First-principles data

Calculations on AgAuLa₂ (space group Pmn2₁, no. 31) with r²SCAN yield an energy of mixing from LaAu and LaAg in the Pnma structure of -2.631 meV/atom.

With PBEsol, we obtain for In substituting for Sn in Au5Ag5Sn2 (space group C2/m) (1 in 6) a substitution energy of -0.2 eV.

With PBEsol, we obtain for a (001)-oriented Ge₄Ir surface (space group Ccce, no. 68) (film thickness 11.4 Å) a density of states within about 0.2 eV of the Fermi level of 0.463 states/eV per atom.

Calculations on a neutral Y-on-La antisite in La2YO3 (space group P-3m1) (24-atom cell, from the pure elements) with vdW-DF-cx (remark: doubtful: it includes the strain energy of another functional's geometry) yield a formation energy of 0.3 eV.

With r²SCAN, we obtain for a (001)-oriented F₆SnSr surface (space group Fm-3m, no. 225) (film thickness 17.5 Å) a surface energy of 0.3 J/m2.

With PBEsol+DMFT, we obtain for F₆PdSb (space group Fm-3m, no. 225) a largest lasting moment of a d shell in the paramagnet of 1.702 μB and a largest instantaneous moment of a d shell of 1.832 μB.

With vdW-DF-cx, we obtain for C₂HfN₂Ta₄ (space group C2/m, no. 12) (remark: doubtful: it includes the strain energy of another functional's geometry) a formation energy of -1.1 eV/atom.

With r²SCAN, we obtain for Pb substituting for Tl in Tl2TcF6 (space group P-3m1) (1 in 6) (remark: doubtful: two programs disagree under PBEsol) a change in volume per atom of -2.019 %.

With HSE06, we obtain for C₄Nb₃Ta₃W₂ (space group P3m1, no. 156) a density of states within about 0.4 eV of the Fermi level of 0.285 states/eV per atom.

With v2-sregTM, we obtain for a neutral vacancy on the strontium sublattice (VSr) in MgOSr₃ (space group Pm-3m, no. 221) (calculated in a cell of 40 atoms) a density of states within about 0.4 eV of the Fermi level of 0.720 states/eV per atom.

With r2SCAN+D3(BJ), we obtain for SiGeS4 (space group I41/a) a volume of 21 Å³/atom.

With PBEsol, we obtain for Ba3Sc2ZrO9 (space group P-3m1) a bulk modulus of 136 GPa.